{"formula": "gas-phase electron-impact dissociative ionization CHF₂CF₂CHF₂ + e⁻ → H⁺ + CHF₂CF₂CF₂ + 2e⁻", "case": "parent molecule: 1,1,2,2,3,3-hexafluoropropane", "xc": "B2GP-PLYP-D3(BJ)//ωB97X-D3(BJ)", "remark": "this method's mean absolute error is over its lab check's limit", "thermochemical threshold energy at 0 K [eV]": 17.85}
{"formula": "the gas-phase ion-pair formation e⁻ + Sn(O)H → SnH⁺ + O⁻ + e⁻", "xc": "B2GP-PLYP-D3(BJ)//ωB97X-D3(BJ)", "remark": "not checked against measurements", "thermochemical threshold energy at 0 K [eV]": 9.31}